Sc$_{4}$TiN$_{5}$ [I4/mmm, No. 139] / isotropic Eliashberg theory in PBEsol / T$_{c}$ (isotropic Migdal–Eliashberg): 0.2 K
SrCaZn$_{3}$ [Cmcm, No. 63] / isotropic Eliashberg theory in r2SCAN / T$_{c}$ (isotropic Migdal–Eliashberg): 0.8 K
Sc$_{3}$Ni$_{2}$In$_{3}$ [P$\bar{6}$2m, No. 189] / isotropic Eliashberg theory in r2SCAN / T$_{c}$ (isotropic Migdal–Eliashberg): 0.3 K
La$_{3}$PtSi$_{2}$ [Pnma, No. 62] / isotropic Eliashberg theory in PBEsol / T$_{c}$ (isotropic Migdal–Eliashberg): 0.4 K
Zr8O2N3 [C2/m] / isotropic Eliashberg theory in r2SCAN / T$_{c}$ (isotropic Migdal–Eliashberg): 3.1 K
Ca$_{2}$AgGa$_{3}$ [Cm, No. 8] / isotropic Eliashberg theory in r2SCAN / T$_{c}$ (isotropic Migdal–Eliashberg): 0.4 K
Ta3Te2 [I4/mmm] / isotropic Eliashberg theory in r2SCAN / T$_{c}$ (isotropic Migdal–Eliashberg): 1.3 K
TiVPbC [P$\bar{3}$m1, No. 164] / isotropic Eliashberg theory in PBEsol / T$_{c}$ (isotropic Migdal–Eliashberg): 0.2 K
Sc$_{2}$RhAl [Fm$\bar{3}$m, No. 225], spin-orbit: if heavy / isotropic Eliashberg theory in r2SCAN / T$_{c}$ (isotropic Migdal–Eliashberg): 0.1 K
Ta$_{4}$C$_{3}$ [R3m, No. 160] / isotropic Eliashberg theory in r2SCAN / T$_{c}$ (isotropic Migdal–Eliashberg): 0.0 K
Sc$_{3}$MgC$_{4}$ [Immm, No. 71] / isotropic Eliashberg theory in r2SCAN / T$_{c}$ (isotropic Migdal–Eliashberg): 0.1 K
ZrZn$_{2}$In [P4/mmm, No. 123] / isotropic Eliashberg theory in r2SCAN / T$_{c}$ (isotropic Migdal–Eliashberg): 0.0 K
PrMo$_{2}$Si$_{2}$C [P4/mmm, No. 123] / isotropic Eliashberg theory in PBEsol / T$_{c}$ (isotropic Migdal–Eliashberg): 4.9 K
BaCa$_{6}$Mg$_{6}$ [Immm, No. 71] / isotropic Eliashberg theory in PBEsol / T$_{c}$ (isotropic Migdal–Eliashberg): 0.0 K
MgZr$_{2}$Ga$_{2}$ [P4/mbm, No. 127] / isotropic Eliashberg theory in r2SCAN / T$_{c}$ (isotropic Migdal–Eliashberg): 0.0 K
Zr$_{5}$N$_{6}$ [C2/m, No. 12] / isotropic Eliashberg theory in PBEsol / T$_{c}$ (isotropic Migdal–Eliashberg): 7.6 K
B2 YCd / isotropic Eliashberg theory in r2SCAN / T$_{c}$ (isotropic Migdal–Eliashberg): 0.0 K
ZrCu7Al5 [Imm2] / isotropic Eliashberg theory in r2SCAN / T$_{c}$ (isotropic Migdal–Eliashberg): 0.0 K
Ti$_{2}$CN [R$\bar{3}$m, No. 166] / isotropic Eliashberg theory in r2SCAN / T$_{c}$ (isotropic Migdal–Eliashberg): 2.0 K
Y$_{4}$ZrN$_{5}$ [C2/m, No. 12], spin-orbit: if heavy / isotropic Eliashberg theory in r2SCAN / T$_{c}$ (isotropic Migdal–Eliashberg): 0.0 K
beta′-AgZn [Pm-3m] / isotropic Eliashberg theory in r2SCAN / T$_{c}$ (isotropic Migdal–Eliashberg): 0.1 K
Mg6Rh5Au [Cmmm] / isotropic Eliashberg theory in PBEsol / T$_{c}$ (isotropic Migdal–Eliashberg): 0.0 K
D88 Zr$_{5}$Si$_{3}$ / isotropic Eliashberg theory in r2SCAN / T$_{c}$ (isotropic Migdal–Eliashberg): 0.0 K
Zr8N5 [R-3m] / isotropic Eliashberg theory in r2SCAN / T$_{c}$ (isotropic Migdal–Eliashberg): 5.3 K